[harmonic transition-state theory on RPBE//rev-vdW-DF2] the reaction SiH3Cl* → SiH3* + Cl* on Ni/Si-terminated NiSi(111) precovered with 2.6 Si per nm², 1.16 nm² cell (remark: the path may rise further; only an estimate, as no saddle converged; the reactant is unbound in this method, so this means little): lg(k_fwd/s⁻¹) at 200 °C = 2.9, lg(k_fwd/s⁻¹) at 300 °C = 4.3, lg(k_fwd/s⁻¹) at 400 °C = 5.3
[rev-vdW-DF2//r2SCAN+rVV10] adsorbate-free Ge(100)-p(2×2), buckled dimers, etch step (*Ge)2(*GeBr)GeBr → (*Ge)2GeBr2 + *Ge (Br moving from its neighbour; once the site has reacted with 1 Br2), 1.28 nm^2 surface supercell (remark: r2SCAN+rVV10 missed its lab check on barriers; other bonds change too; the saddle covers only part of the step; the saddle may be that of another motion): Ea = 0.67 eV
[transition-state theory on RPBE//r2SCAN+rVV10] bare Si(001)-(2×1) surface, biaxial strain +1.5%, reaction SiH2Cl2(g) → SiHCl2* + H* (dissociative adsorption) at the two atoms of one dimer (bare Si and bare Si), periodic surface cell, 2.44 nm² (remark: r2SCAN+rVV10 missed its lab check on barriers): common logarithm of the barrier-crossing frequency per free site, in s⁻¹, from the gas at 1 Torr and 400 °C = -1.6, common logarithm of the barrier-crossing frequency per free site, in s⁻¹, from the gas at 1 Torr and 600 °C = -0.9, common logarithm of the barrier-crossing frequency per free site, in s⁻¹, from the gas at 1 Torr and 800 °C = -0.4, common logarithm of the barrier-crossing frequency per free site, in s⁻¹, from the gas at 1 Torr and 1000 °C = 0.0
[rev-vdW-DF2 on r2SCAN+rVV10 geometries] one potassium atom on free-standing monolayer 1H-WS2 with one tungsten vacancy (remark: the same calculation in r2SCAN+rVV10 missed its lab check): −ΔE_ads at the most stable site, relative to the free atom = 3.04 eV, energy at the top of the pass-through barrier, relative to the atom far from the sheet = -0.10 eV, lowest-energy-site energy with respect to an adatom on the pristine monolayer = -1.86 eV, saddle-point energy for permeation through the sheet, relative to an adatom on the pristine sheet = 1.08 eV
[r2SCAN+rVV10] wurtzite GaN, (0001) film at +1% biaxial strain, uniform polarization reversal through the layered hexagonal structure: half the switched polarization along c = 130.3 μC/cm², mean anion–cation relative displacement = 1.244 Å, effective charge of an anion over its travel = -3.00 e
[PBE0-D3(BJ) on r2SCAN+rVV10 geometries] Al2O3 in non-crystalline form, reaction Al-O + NH3 → Al-NH2 + H-O of one molecule with one Al-O bond, attack at the Al of one AlO4 unit, 1.77 Å bond taken as typical, leaving O shared by 3 Al at 115° and 118° to this bond (remark: the same calculation in r2SCAN+rVV10 missed its lab check on reaction energies; a learned potential made the glass; other bonds change too; the search is unsure in glasses with a metal; the attacked bond doesn't fully break): ΔEr with respect to the isolated gas molecule and the empty glass host (exothermic if < 0) = 1.91 eV
[HSE06] rutile TiO2 (space group P42/mnm, No. 136), H in an interstitial position (H_{i}), charge 0, spin 1/2, about C1 symmetry, nucleus: Ti with 6 O at 1.90 to 2.01 Å, 3.56 Å from the atom with the most spin (remark: hardly checked against measurements for such a metal; much of the isotropic part may be the PAW potential's error; the orbital term is left out, and may be large): principal titanium-47 hyperfine parameter closest to zero = -2.86 MHz, intermediate-magnitude principal value of the ⁴⁷Ti hyperfine tensor = -2.92 MHz, principal titanium-47 hyperfine parameter of greatest magnitude = -4.24 MHz, a_iso^core(⁴⁷Ti) = 1.15 MHz
[transition-state theory on optB88-vdW//r2SCAN+rVV10] clean (111) facet of Cu, reaction Hf(NMe2)4 → C8H23HfN4* + H* (by C-H scission; Hf(NMe2)4 = tetrakis(dimethylamido)hafnium) at a full inhibitor layer of thiophene (bound by thiophene → C4H3S* + ½ H2; 4.7 per nm²), less one molecule per cell,, 1.48 nm² surface unit cell, gas-phase pressure of 10 Pa (remark: not checked against measurements; with estimated vibrations): Arrhenius activation energy of the surface reaction starting from the adsorbed state at 250 °C = 1.22 eV, log10 k_fwd (k_fwd in s⁻¹, adsorbed reactant) at 250 °C = -1.8, log10 of the fraction of impinging molecules that react at 250 °C = -12.3
[ωB97X-D3(BJ)] gaseous SbOCl2⁺, singlet, rearranged, cation of: dichlorooxoantimony: distance between Sb and O = 1.984 Å, minimum internuclear distance r_min(Sb–Cl) = 2.240 Å
[scalar-relativistic r2SCAN] an isolated pair of neutral Se and Pd atoms, lowest electronic state found, relative to the separate atoms (remark: not checked against measurements): pair interaction energy at an interatomic distance of 0.8 Å = 453.4 eV, pair interaction energy at an interatomic distance of 0.9 Å = 282.9 eV, pair interaction energy at an interatomic distance of 1 Å = 174.2 eV, pair interaction energy at an interatomic distance of 1.1 Å = 106.5 eV, pair interaction energy at an interatomic distance of 1.2 Å = 64.96 eV, pair interaction energy at an interatomic distance of 1.3 Å = 39.28 eV
[ωB97X-D3(BJ)] gaseous Te(SiMe3)F⁻, doublet, rearranged, anion of: fluoro(trimethylsilyl)tellurium: distance between Te and Si = 2.609 Å, distance between Te and F = 2.877 Å
[rev-vdW-DF2] AlN(0001) with H2O on one quarter of the topmost Al atoms and OH on all the others, band of the Al-O stretch of OH2 bonded to Al (mixed with the motion of the slab's own bonds; 2 modes per cell), supercell cross-section 1.0 nm² (remark: the slab has an unscreened polarization field): d_avg of the bonds involved in the stretching mode = 1.858 Å
[r2SCAN on HSE06 geometries] alpha-quartz SiO2 (space group P3221, No. 154), P–Ga complex (P_{Si}–Ga_{Si}), charge -1, spin 1/2, about C1 symmetry, nucleus: O with 1 Si at 1.61 Å and 1 P at 1.70 Å, 1.7 Å from the atom with the most spin (remark: this charge is never the stable one): oxygen-17 quadrupole coupling constant (QCC) = -5.68 MHz, N↑ − N↓ in the atom's Voronoi cell = 0.173 electrons
[B2GP-PLYP-D3(BJ)//ωB97X-D3(BJ)] gas-phase ion-pair dissociation e⁻ + GeH2(NH3) → GeH(NH3)⁺ + H⁻ + e⁻ (remark: not checked against measurements): thermochemical reaction threshold ΔE(0 K) = 8.70 eV
[r2SCAN+rVV10] uncovered (111) face of iridium, B atom (bonded to 3 Cl, and to Ir of the surface) of intact adsorbed BCl3, surface coverage 0.98 nm⁻² (remark: at best metastable, as a reacted form is lower): min. B-Cl bond distance = 1.78 Å, longest B–Cl bond = 1.97 Å, bond length between adsorbate B and surface Ir = 2.12 Å, z − z(top heavy atom of the adsorbate-free surface) = 2.1 Å
[r²SCAN] amorphous In-Ga-Zn-O (In:Ga:Zn = 1:3:2), O atom (bonded to 1 In, 2 Ga and 1 Zn; 2.41 Å from the defect) at an O vacancy holding two H (charge 0; as two H on metals; the missing O was bonded to 2 In and 1 Ga; nearest metals In at 1.8 Å, Ga at 1.8 Å, In at 2.3 Å, Ga at 3.1 Å and Ga at 3.2 Å) (remark: such values missed their lab check; a learned potential made the glass; the sign means little, as η is near 1): ¹⁷O NMR quadrupolar coupling parameter C_Q = -4.02 MHz, electric field gradient asymmetry parameter = 0.96